First-principles data

compound	space group	case	functional	remark	CBM depth below vacuum [eV]
chalcopyrite BeSiAs2	-	(110) facet, thickness t = 7.5 Å	HSE06@PBE	-	4.42
pyrite-type CdS2	Pa-3	(001) surface, 12.6 Å film	PBE+rVV10L	doubtful: the k-points may have missed a band edge, or a crossing of bands	3.72